First-principles data

When interstitial O in a stack of monoclinic HfO2(010) between TiN(001) electrodes with 7.5 more O per nm² (5.5 Å from the electrode's outer plane at interface 1, in the monoclinic HfO2, 9.4×10¹³ per cm²) is calculated with LAK (remark: one site in one model), the formal charge state of the defect at the electrode's EF is -2 e, the number of electrons the electrode gains from the defect, from Bader analysis is -0.73 and the Q_Bader(O) is -1.34 e.